Compound; Case; Method; Remark; log10 of the uptake rate ratio of Mo(110) to SiO2 at 250 °C
bare Mo(110) versus amorphous SiO2 with 4.1 OH per nm²; "initial uptake of MoOCl4 after the inhibitor acetylacetone (enol) (100 Pa; a full layer wherever it stays), precursor at 10 Pa"; transition-state theory on optB88-vdW//r²SCAN+rVV10 (no better than guessing on published processes); "r2SCAN+rVV10 missed its lab check on sticking probabilities; first steps on ideal surfaces, not a film's selectivity; one patch of a glass that a learned potential made; the slab has a lower form; this approach missed its lab check on selectivity; uptake on Mo(110) may be too high"; 1.1